First-principles data

rhombohedral Nb₃Co₂Mo₂ [R-3m]; GGA-PBEsol (remark: without LO-TO splitting); maximum zone-center phonon frequency (no LO-TO splitting) 256 cm-1
hexagonal HfTa₆P₄ [P-6m2]; GGA-PBEsol (remark: without LO-TO splitting); maximum zone-center phonon frequency (no LO-TO splitting) 456 cm-1
rhombohedral Ca₂BO₃F [R-3c]; PET-OMat-S (machine-learned potential) (remark: without LO-TO splitting); maximum zone-center phonon frequency (no LO-TO splitting) 1185 cm-1
TlGeBiI6 [P312]; GGA-PBEsol (remark: without LO-TO splitting); maximum zone-center phonon frequency (no LO-TO splitting) 141 cm-1